Simulation summary

With DFT-r2SCAN, we obtain for the (101) surface of AgCu4 (space group P4/mmm) (10.6 Å film) a mean distance to the nearest neighbour of 2.497 Å, a distance between the film's outermost nuclei of 10.17 Å and a shortest distance between two atoms of 2.409 Å. With DFT-HSE06, we obtain for BaSrMgAs2 (100) (space group No. 36) (6.8 Å thick film) an electron affinity of 2.94 eV. With DFT-PBEsol, we obtain for a Ta-for-Te substitution in double perovskite Ba2MgTeO6 (sublattice concentration 1/4) a theoretical widest gap near the Fermi level of 2.610 eV and a theoretical gap between filled and empty levels of 0.000 eV. With HISS+SOC, we obtain for the (11-20) surface of Pb3SnS3Se (space group R3m) (4.2 Å film) an electron affinity of 3.37 eV. Calculations on SrCu2O2 (space group No. 141) with DD-r2SCANH yield a theoretical widest gap near the Fermi level of 3.588 eV and a theoretical gap between filled and empty levels of 3.588 eV. Experimentally, SrCu2O2 (I41/amd) has an optical gap of 3.3 eV (tetragonal, direct, approximate). Calculations on the neutral O self-interstitial in SrTeO4 (space group No. 88) (relative to the pure elements, supercell of 24 atoms) with TM (remark: doubtful: it includes the strain energy of another functional's geometry) yield a formation energy of 1.30 eV. Calculations on ScTl2BiS4 (space group No. 10) with DFT (LDA) yield a theoretical widest gap near the Fermi level of 0.489 eV and a theoretical gap between filled and empty levels of 0.489 eV. With rMS-RPBEl, we obtain for MgY3Pd2CuAl2 (010) (space group No. 38) (18.5 Å thick film) a density of states within about 0.2 eV of the Fermi level of 0.655 states/eV per atom. Calculations on the (110) surface of GaAl2As3 (space group Cmc21) (12.0 Å film) with MACE-MPA-0 (machine-learned potential) yield a surface energy of 0.54 J/m². Calculations on the (100) surface of Pd5Se (space group C2/m) (11.5 Å film) with MACE-MPA-0 (machine-learned potential) yield a surface energy of 1.08 J/m². Calculations on CaIrSn3 (space group No. 107) with DFT-HSE06 yield a density of states within about 0.4 eV of the Fermi level of 0.347 states/eV per atom. Calculations on TiRh2Al3 (space group No. 123) with DFT-HSE06 (remark: doubtful: it includes the strain energy of another functional's geometry) yield a formation energy of -1.03 eV per atom. Calculations on Cs2MoOF5 (100) (space group No. 107) (12.9 Å thick film) with HSEsol yield a magnetic moment of 0.11 μB per atom. Calculations on the neutral C self-interstitial in ordered Si1.5Ge0.5C (space group No. 115) (48-site supercell) with DFT (LDA) yield a density of states within about 0.4 eV of the Fermi level of 0.169 states/eV per atom. Calculations on BaTeS3 (001) (space group No. 62) (16.5 Å thick film) with HISS yield a theoretical band gap of 3.18 eV. Calculations on a neutral vacancy on the Al sublattice in RuCo2NiAl4 (space group No. 123) (relative to the pure elements, supercell of 32 atoms) with DFT-PBEsol yield a formation energy of 3.65 eV. With DFT-r2SCAN, we obtain for a Bi-for-Si substitution (site 3 of 6) in ordered Sn0.3Ge0.1Si0.6 (space group No. 8) (sublattice concentration 1/18) (remark: doubtful) a net spin moment of the cell of 0.375 μB and a largest spin moment on one atom of 0.044 μB. Calculations on a Pb-for-Sn substitution (next to 4 S and 2 Se) in a sheet of HfSn2S3Se3 (Pb doping level: 25%) with HISS yield an ionization energy of 6.99 eV. With DFT-r2SCAN, we obtain for a neutral Pd-on-Si antisite in TiPd5Si (space group P4/mmm) (28-atom cell) a density of states within about 0.4 eV of the Fermi level of 0.313 states/eV per atom. With DFT-r2SCAN, we obtain for LaRu2Ge2 (100) (space group No. 139) (8.5 Å thick film) a surface energy of 1.89 J/m². With r2SCAN+SOC, we obtain for CaMgIn (space group No. 189) (remark: doubtful: it includes the strain energy of another functional's geometry) a formation energy of -0.42 eV per atom. Calculations on a Nb-for-W substitution (next to 6 Se) in ordered W0.75Mo0.25S0.5Se1.5 (space group No. 8) (sublattice concentration 1/6) with r2SCAN+D3(BJ) yield a lattice constant a of 6.565 Å, a lattice constant b of 25.68 Å, a lattice constant c of 3.286 Å, a mean distance from the doped site to its 6 nearest neighbours of 2.552 Å and a change in volume per atom of 0.455 %. With r2SCAN+D3(BJ), we obtain for Sb2OSSe (space group No. 12) an electron effective mass of 0.30 electron masses. With PET-OMAD-S (machine-learned potential), we obtain for Ti2WCu (110) (space group No. 123) (8.9 Å thick film) a surface energy of 2.19 J/m². With OFR2, we obtain for CaBi2O4 (001) (space group No. 12) (18.3 Å thick film) (remark: doubtful: it includes the strain energy of another functional's geometry) a surface energy of 0.28 J/m². Calculations on S substituting for O in SrZnC2O6 (space group R-3) (1 in 24) with r2SCAN+D3(BJ)-ATM yield a theoretical widest gap near the Fermi level of 3.989 eV and a theoretical gap between filled and empty levels of 3.989 eV. With DFT-HSE06, we obtain for Sr2Sb2Te (100) (space group No. 139) (6.4 Å thick film) (remark: doubtful: it includes the strain energy of another functional's geometry) a surface energy of 0.82 J/m². With MACE-MPA-0+D3(BJ) (machine-learned potential), we obtain for an atomically thin sheet of Sb2Te5 (space group No. 12) (1L) a formation energy of 0.19 eV per atom. Calculations on Y3Pd12In (space group No. 123) with SG4 yield a density of states within about 0.4 eV of the Fermi level of 0.672 states/eV per atom. Calculations on AgAlO2 (110) (space group No. 122) (10.5 Å thick film) with BLYP yield an electron affinity of 4.56 eV. Calculations on Au3Ag (0001) (space group No. 194) (4.8 Å thick film) with MS0 yield a theoretical band gap of 0.00 eV. Calculations on Al substituting for Ge (site 2 of 2) in Y2Ge (space group P31m) (1 in 9) with r2SCAN+SOC (remark: doubtful: it includes the strain energy of another functional's geometry) yield a substitution energy of 1.36 eV.